Simulation summary

AgGa2HO4 (space group Pmn2_1) by r²SCAN => formation energy -1.56 eV atom⁻¹
CuI4Y (space group C2/m), (20-1) facet by r2SCAN+D4 => surface energy 0.14 J m-2
Cu2O11Si5 (space group P222_1) by r2SCAN+U+rVV10 => atomic volume 15.1 Å3/atom
O4PTl (space group Cmcm), (111) facet by r2SCAN+rVV10 => surface energy 0.89 J m-2